Simulation summary

| formula | space group | system | theory | calculated smallest direct gap [eV] |
|---|---|---|---|---|
| InTe | - | freestanding sheet, under an in-plane biaxial strain of -2% | DFT-PBEsol | 1.710 |
| GaAlSeS | P3m1, no. 156 | biaxially strained by -1.2% in the (0001) plane | DFT-PBEsol | 1.874 |